Calculated properties

At the Boltzmann equation in r²SCAN, with Hg's mass set to 112.4 level, rhombohedral HgCaO2 [R-3m] (temperature: 300, mass of: Hg, mass: 112.4) shows a relative coherence contribution to the lattice thermal conductivity at 300 K (BTE, r2SCAN, one element's mass changed) of 1.03 %, a 4-phonon to total scattering rate ratio τ_4ph⁻¹/τ_tot⁻¹ for heat-carrying modes with one element's mass rescaled (phonon BTE, r2SCAN, 300 K) of 6.6 %, a phonon MFP at 50% κL accumulation at 300 K from the r2SCAN BTE with the atomic mass of one element modified of 58.9 nm, a κL along a at 300 K (BTE, r2SCAN, one element's mass modified) of 15.58 W/mK, a b-direction κph at 300 K from the Peierls–Boltzmann equation at the r²SCAN level, with one element assigned a different atomic mass of 15.58 W/mK and a lattice thermal conductivity along the c axis at 300 K (BTE, r2SCAN, one element's mass modified) of 23.20 W/mK.

According to DFT-r2SCAN, Zr4GaGe7 [I-4m2] has a bulk modulus B0 of 118 GPa.

According to DFT-r2SCAN, a (01-18)-oriented rhombohedral Ta2ZrC2 surface [R-3m] has a surface energy γ of 2.6 J m⁻².

At the r²SCAN's bands fitted to HSE06's (without spin-orbit coupling) level, rhombohedral SbSiTe3 [R-3] (temperature: 600, bands: hse06, carriers: electrons, doping: 19) shows an electronic gap of the bands employed (HSE06 hybrid functional) of 0.92 eV.

At the r²SCAN+rVV10 level, cubic CaSe (calcium selenide) [F-43m] shows a modulus of rigidity (G) of 5 GPa and a Young's modulus E of 15 GPa.

At the r²SCANh level, monoclinic Na3B3As2O9 [P2_1/c] shows an ε∞ of 2.87, a wavenumber of the lowest optical phonon at the Γ point of 33 1/cm and a highest zone-centre vibrational frequency including the LO shift of 1566 1/cm.

At the r²SCAN+rVV10 level, the (100) surface of KBrF4 [I4/mcm] shows a surface energy γ of 0.2 J m⁻².

According to rev-vdW-DF2, tetragonal LaOI (lanthanum oxyiodide) [P4/nmm] has a net magnetization of 0.0 μ_B/atom.